Calculated properties

Compound & System & Functional & Remark & log10 k$_{fwd}$ (s⁻¹) at 200 °C & log10 k$_{fwd}$ (s⁻¹) at 300 °C & log10 k$_{fwd}$ (s⁻¹) at 400 °C & lg(k$_{rev}$/s⁻¹) at 300 °C, site-normalised, unit coverages \\
\hline
dissociation step *CCHC(C)CH(C)O → *CCHC(C)CHO + *C on the (10$\bar{1}$1) facet of Ru & - & harmonic transition-state theory on rev-vdW-DF2 & this method missed its lab check on barriers & 8.4 & 9.3 & 9.9 & -0.7 \\
reaction MoCp(CO)2(NO)* → MoCp(CO)(NO)* + CO* on Mo(110) precovered with 11.4 O per nm² & cell cross-section 1.75 nm^2 & harmonic transition-state theory on r2SCAN+rVV10//rev-vdW-DF2 & the same calculation in rev-vdW-DF2 missed its lab check on clean surfaces' barriers; the layer rearranges into a higher form than its reference, and a lower one may exist; the layer has a lower arrangement that the search missed; the barrier may be too high, as the path starts above the reactants' lowest state & 0.2 & 2.3 & 3.7 & -5.0 \\